Computed values

TASK run on V_O+NH defect near the interface of a-Al₂O₃ on β-Ga₂O₃(-201), depth in a-Al₂O₃ = 1.1 Å, relative to interface 1 (remark: one site in one model; one charge is only metastable; the glass itself may hold the carrier; the passivant doesn't stay bonded at the defect; its depth differs with its charge; the same calculation in HSE06 missed its lab check) finished: (+2/+1) charge transition level above the VBM of β-Ga₂O₃ = 0.09 eV